formula & case & theory & remark & nuclear quadrupole coupling constant C_Q of ¹⁷O [MHz] \\
\hline
amorphous InGaZnO4 of low density (4.75 g/cm³) & O atom (bonded to 3 In and 1 Ga at 1.87 to 2.25 Å), defect-free, quenched sample 4 & HSE06 on r2SCAN geometries & such values missed their lab check; a learned potential made the glass & 2.47 \\